| compound | functional | net Bader charge on the adsorbate [e] | work function change on adsorption (one adsorbate per 1.41 nm²) [eV] | highest harmonic wavenumber of the adsorbate [cm-1] |
|---|---|---|---|---|
| Al(CH3)3Cl adsorbed on Al/Cu-terminated θ-CuAl2(101) | rev-vdW-DF2 | -0.84 | 0.20 | 3017 |